Within r²SCAN with HSE06's shift, As21Ge40Te39 glass (remark: a learned potential made the glass; this method failed a lab check: Tauc gap, between like materials) is found to have a computed Tauc gap of 0.407 eV.

Si0.58Na0.29Mg0.13O1.435 glass was studied in r²SCAN with HSE06's shift (remark: a learned potential made the glass), where its computed Tauc gap equals 5.81 eV and its real part of the refractive index at 633 nm equals 1.490.

Si0.55Mg0.25B0.2OxNy glass (N/(N+O) = 0.55) was studied in r²SCAN with HSE06's shift (remark: a learned potential made the glass), where its computed Tauc gap equals 4.95 eV and its real part of the refractive index at 633 nm equals 1.796.

Within r²SCAN with HSE06's shift, La0.46Hf0.44Ta0.1O1.82 glass (remark: a learned potential made the glass) is found to have a computed Tauc gap of 5.25 eV and a real part of the refractive index at 633 nm of 2.075.

Within r²SCAN with HSE06's shift, amorphous Hf45Ta33Al22 oxide (remark: a learned potential made the glass) is found to have a computed Tauc gap of 4.90 eV and a real part of the refractive index at 633 nm of 2.027.

Within r²SCAN with HSE06's shift, amorphous Si52P26Mg22 oxide (remark: a learned potential made the glass) is found to have a computed Tauc gap of 7.13 eV and a real part of the refractive index at 633 nm of 1.515.

Zr0.37La0.28Si0.22Hf0.13O1.86 glass was studied in r²SCAN with HSE06's shift (remark: a learned potential made the glass), where its computed Tauc gap equals 5.56 eV and its real part of the refractive index at 633 nm equals 1.966.

Within r²SCAN with HSE06's shift, amorphous Ta50Zr37W13 oxide (remark: a learned potential made the glass) is found to have a computed Tauc gap of 4.35 eV and a real part of the refractive index at 633 nm of 2.124.